Simulation summary

crystal & space group & system & method & remark & result \\
\hline
MgSnO$_{3}$ & P2$_{1}$/m & -0.8% [010] uniaxial strain & HSE & - & longest Sn–neighbour distance in the first coordination sphere 2.162 Å; average Poisson strain 0.218 % \\
TiV$_{2}$Co$_{6}$Sn$_{3}$ & Immm & at 4 GPa & r²SCAN & - & longest Sn–neighbour distance in the first coordination sphere 2.596 Å; relative volume change -2.050 % \\
SnGe$_{7}$Si$_{4}$ & P1 & ε$_{biax}$ = -0.8% in the (001) plane & r²SCAN & - & longest Sn–neighbour distance in the first coordination sphere 2.595 Å; strain along the (001) plane normal 0.300 % \\
Pb2GeSn & Pmm2 & - & r²SCAN & - & longest Sn–neighbour distance in the first coordination sphere 2.888 Å \\
Si$_{2}$CSn & Fmm2 & ε$_{biax}$ = -1.5% in the (010) plane & r²SCAN & - & longest Sn–neighbour distance in the first coordination sphere 2.196 Å; strain along the (010) plane normal 0.872 % \\
SnSi$_{7}$ & Pmm2 & - & r²SCAN & - & longest Sn–neighbour distance in the first coordination sphere 2.568 Å \\
ε-Cu$_{3}$Sn & Pmmn & ε$_{biax}$ = -2.4% in the (010) plane & r²SCAN & - & longest Sn–neighbour distance in the first coordination sphere 2.829 Å; strain along the (010) plane normal 3.096 % \\
SnSiO$_{4}$ & Cmmm & ε$_{biax}$ = -1.5% in the (001) plane & r²SCAN & - & longest Sn–neighbour distance in the first coordination sphere 2.037 Å; strain along the (001) plane normal 1.037 % \\
SnTiO3 & P21/m & +2.4% biaxial strain in the (010) plane & r²SCAN+rVV10 & - & longest Sn–neighbour distance in the first coordination sphere 2.233 Å; strain along the (010) plane normal -1.080 % \\
MnCo$_{2}$Sn$_{3}$ & Cmmm & ε$_{biax}$ = +2% in the (100) plane & r²SCAN & - & longest Sn–neighbour distance in the first coordination sphere 3.182 Å \\
Cu$_{2}$CdSnS$_{2}$Te$_{2}$ & Fmm2 & at 2 GPa & r²SCAN & - & longest Sn–neighbour distance in the first coordination sphere 2.722 Å; relative volume change -3.173 % \\
HfSnO4 & Cmmm & -3% biaxial strain in the (001) plane & r²SCAN & - & longest Sn–neighbour distance in the first coordination sphere 2.074 Å; strain along the (001) plane normal 2.190 % \\
Mg$_{2}$Sn$_{2}$Se$_{3}$Te & Cm & ε$_{biax}$ = -3% in the (100) plane & r²SCAN & - & longest Sn–neighbour distance in the first coordination sphere 3.101 Å; strain along the (100) plane normal 2.408 % \\
In$_{2}$SnTeO$_{8}$ & Cmmm & at 6 GPa & HSE & - & longest Sn–neighbour distance in the first coordination sphere 2.127 Å; relative volume change -3.140 % \\
TiZrSnS6 & Cm & +0.8% biaxial strain in the (001) plane & r²SCAN+D3(BJ) & - & longest Sn–neighbour distance in the first coordination sphere 2.642 Å; strain along the (001) plane normal -0.504 % \\
Cu$_{10}$SnGe & C2/m & at 3 GPa & r²SCAN & - & longest Sn–neighbour distance in the first coordination sphere 2.677 Å; relative volume change -1.975 % \\
SnPtS$_{3}$Se & Cm & +1% [001] uniaxial strain & r²SCAN+D3(BJ) & - & longest Sn–neighbour distance in the first coordination sphere 2.666 Å; average Poisson strain -0.358 % \\
SnBr$_{2}$ & C2/m & +0.75% [100] uniaxial strain & r²SCAN+rVV10 & - & longest Sn–neighbour distance in the first coordination sphere 3.045 Å \\
SnSTe & C2/m & ε$_{biax}$ = +0.8% in the (100) plane & r²SCAN+rVV10 & - & longest Sn–neighbour distance in the first coordination sphere 2.911 Å; strain along the (100) plane normal -0.781 % \\
AlSn$_{3}$Cu$_{2}$ & Fmm2 & -2.4% [010] uniaxial strain & r²SCAN & - & longest Sn–neighbour distance in the first coordination sphere 3.519 Å; average Poisson strain 0.842 % \\
alpha-SnS & - & - & r²SCAN & - & longest Sn–neighbour distance in the first coordination sphere 2.642 Å \\
CdSnS$_{2}$ & C2/m & ε$_{biax}$ = -2.4% in the (001) plane & r²SCAN & - & longest Sn–neighbour distance in the first coordination sphere 2.934 Å; strain along the (001) plane normal 2.287 % \\
eta-AuSn4 & Ccce & +1.6% biaxial strain in the (010) plane & r²SCAN & - & longest Sn–neighbour distance in the first coordination sphere 3.073 Å; strain along the (010) plane normal -2.075 % \\
HfMoSn$_{2}$S$_{8}$ & C2/m & ε$_{biax}$ = -0.75% in the (010) plane & r²SCAN & - & longest Sn–neighbour distance in the first coordination sphere 2.608 Å; strain along the (010) plane normal 0.506 % \\
Sn2GeSi & Pmm2 & -0.75% biaxial strain in the (001) plane & r²SCAN & - & longest Sn–neighbour distance in the first coordination sphere 2.769 Å; strain along the (001) plane normal 0.605 % \\
AgCuCdSnSeS3 & P1 & - & r²SCAN & - & longest Sn–neighbour distance in the first coordination sphere 2.556 Å \\
SnTaNbO6 & Cm & -1% biaxial strain in the (001) plane & HSE & doubtful: two programs disagree under PBEsol & longest Sn–neighbour distance in the first coordination sphere 3.064 Å \\
Na2Li2SnO4 & C2/m & -1.5% uniaxial strain along [100] & r²SCAN & - & longest Sn–neighbour distance in the first coordination sphere 2.136 Å; average Poisson strain 0.219 % \\
In2SnBi2 & C2/m & -0.5% biaxial strain in the (100) plane & r²SCAN & - & longest Sn–neighbour distance in the first coordination sphere 3.821 Å; strain along the (100) plane normal 0.521 % \\
Sn$_{5}$Ge$_{4}$Si & Imm2 & at 6 GPa & r²SCAN & - & longest Sn–neighbour distance in the first coordination sphere 2.703 Å; relative volume change -8.502 % \\
CdPtSn$_{2}$O$_{6}$ & Cmmm & at 1.5 GPa & r²SCAN & - & longest Sn–neighbour distance in the first coordination sphere 2.080 Å; relative volume change -0.817 % \\